| Compound | Space group | Theory | Remark | ω_max(Γ) [1/cm] |
|---|---|---|---|---|
| hexagonal tungsten monocarbide (WC) | P6_3mc | PBEsol | without LO-TO splitting | 721 |